Computed values

* Ba2LaNbO6 (barium lanthanum niobium oxide) (space group C2/m, #12), neutral oxygen vacancy (4-fold site), 40-site supercell, all Δμ = 0 relative to the elemental phases: r²SCAN+D3(BJ)-ATM (remark: doubtful: it includes the strain energy of another functional's geometry) formation energy 6.77 eV
* Al2O3 (space group R-3), neutral Al vacancy (site 2 of 3), 40-atom cell, Al-rich: DFT (r2SCAN) formation energy 13.69 eV
* ZrMoN2 (zirconium molybdenum nitride) (space group P-6m2, #187), neutral zirconium vacancy, 36-site supercell, all Δμ = 0 relative to the elemental phases: WC (remark: doubtful: it includes the strain energy of another functional's geometry) formation energy 1.53 eV
* HfNb2TiSi4 (hafnium niobium titanium silicide) (space group R3m, #160), neutral hafnium vacancy, 32-site supercell, all Δμ = 0 relative to the elemental phases: DFT (PBEsol) formation energy 3.33 eV
* ordered Cd0.5Zn0.5Se (space group R3m, #160), neutral selenium vacancy (next to 3 Cd and 1 Zn), +2% biaxial strain in the (0001) plane (cubic {111}), 28-atom supercell, referenced to the pure elements: DFT (r2SCAN) (remark: doubtful: it includes the strain energy of another functional's geometry) formation energy 2.50 eV
* intermetallic CuAl7 (space group Pmmm, #47), neutral copper vacancy, Al-rich limit, 32-atom supercell: DFT (PBEsol) formation energy 0.74 eV
* 2H-GeC, neutral germanium self-interstitial, Ge-rich limit, 48-atom supercell: r²SCAN+D3(BJ)-ATM (remark: doubtful: it includes the strain energy of another functional's geometry) formation energy 10.84 eV
* C15 HfFe2 (space group Fd-3m), neutral O interstitial, 24-atom cell, Hf-rich: DFT (r2SCAN) (remark: doubtful: it includes the strain energy of another functional's geometry) formation energy -1.70 eV